AgCu2Al2 (space group R3m), Hg substituting for Al (next to 3 Ag, 6 Al and 3 Cu), 1 in 14 by vdW-DF-C09 (remark: doubtful: it includes the strain energy of another functional's geometry) → substitution energy -0.15 eV
cubic AlP, N atom occupying a P lattice site (N_P), 1-in-16 replacement by PET-OMat-S (machine-learned potential) → substitution energy -0.32 eV